Computed values

1. Sr<sub>3</sub>CaS<sub>4</sub> [P4/mmm]: r²SCAN cell length a 4.222 Å, c lattice constant 11.91 Å, ρ 3.373 g/cm3, average nearest-neighbor distance 2.933 Å, shortest center-to-vertex distance in the Sr coordination polyhedron 2.933 Å, d<sub>max</sub> from Sr to its first coordination shell 3.058 Å